Simulation summary

- Cu(111) (clean surface), reaction RuCpEt(CO)2 → Ru(C5H5)(CO)2* + Et* (RuCpEt(CO)2 = dicarbonyl(cyclopentadienyl)(ethyl)ruthenium), 0.88 nm² cell: r2SCAN+rVV10 (remark: the saddle may be that of another motion) ΔZPE‡ relative to the separated reactants -0.11 eV
- W(110) (clean surface), bis(cyclopentadienyl)dihydridomolybdenum adsorbed on a full inhibitor layer of aniline (bound by aniline → C6H6N* + ½ H2; 2.7 per nm²), 1.48 nm² cell: rev-vdW-DF2//r2SCAN+rVV10 (remark: not checked against measurements) adsorption energy for molecular (undissociated) adsorption, negative if favorable -0.79 eV
- bare TiN(100) slab, trihydrido(trimethylamine)aluminium adsorbed on a full inhibitor layer of butanethiol (bound by BuSH → C4H9S* + ½ H2; 5.6 per nm²), 1.78 nm² cell: r2SCAN+rVV10 (remark: not checked against measurements; the reference layer relaxed to a lower form) adsorption energy for molecular (undissociated) adsorption, negative if favorable -0.28 eV
- amorphous SiO2 film surface with an areal OH density of 4.1/nm², reaction O-H* + RuCpEt(CO)2 → O-Ru(C5H5)(CO)2* + C2H6 (RuCpEt(CO)2 = dicarbonyl(cyclopentadienyl)(ethyl)ruthenium) at a full inhibitor layer of acetic acid (bound by AcOH + OH* → C2H3O2* + H2O; 3.4 per nm²), 1.45 nm² cell, gas at 10 Pa: transition-state theory on rev-vdW-DF2//r2SCAN+rVV10 (remark: not checked against measurements; a higher saddle may lie on the way; a spectator ligand has slipped on or left its metal; an unconfirmed saddle; one patch of a glass that a learned potential made; the slab has a lower form; with estimated vibrations) log k (base 10, k in s⁻¹) for the surface reaction from the adsorbed state at 250 °C -18.1
- bare Ru(0001), reaction Hf(NMe2)4 → Hf(NMe2)3* + NMe2* (Hf(NMe2)4 = tetrakis(dimethylamido)hafnium) at a full inhibitor layer of p-toluidine (bound by toluidine → C7H8N* + ½ H2; 1.9 per nm²), 1.57 nm² cell: optB88-vdW//r2SCAN+rVV10 (remark: not checked against measurements; from a constrained structure, not a true saddle; the inhibitors move aside, over an unknown barrier) transition-state energy relative to the separated reactants 0.61 eV, transition-state energy relative to the adsorbed state 1.63 eV, TS energy on the inhibited surface relative to that on the uninhibited surface, each at its best site 3.17 eV
- amorphous HfO2 film surface with an areal OH density of 6.7/nm², reaction O-[C5H10F3Si]* + Hf(NMe2)4 → O-Hf(NMe2)3* + [C5H10F3Si]NMe2 (Hf(NMe2)4 = tetrakis(dimethylamido)hafnium) at a full inhibitor layer of (dimethylamino)dimethyl(3,3,3-trifluoropropyl)silane (bound by SiMe2(C2H4CF3)(NMe2) + H* → SiC5H10F3* + C2H7N; 1.7 per nm²), 1.19 nm² cell, gas at 10 Pa: transition-state theory on HSE06-D3(BJ)//r2SCAN+rVV10 (remark: not checked against measurements; an unconfirmed saddle; one patch of a glass that a learned potential made; other bonds change too; with estimated vibrations) base-10 logarithm of the per-site net rate in s⁻¹ at 150 °C, assuming no competing reactions -16.7, base-10 logarithm of the per-site net rate in s⁻¹ at 250 °C, assuming no competing reactions -15.1, base-10 logarithm of the per-site net rate in s⁻¹ at 350 °C, assuming no competing reactions -14.0
- disordered RuO2 on Ru(0001) with an OH density of 3.8 nm⁻² (ruthenium native-oxide model), reaction Zr(NMe2)4 → C8H23N4Zr* + H* (by C-H scission; Zr(NMe2)4 = tetrakis(dimethylamido)zirconium), 1.57 nm² cell: r2SCAN+rVV10 (remark: this method missed its lab check on barriers; includes a change of the surface's moments; includes a rearrangement of the surface; its electronic state is in doubt; one patch of a glass that a learned potential made) transition-state energy relative to the adsorbed state 1.51 eV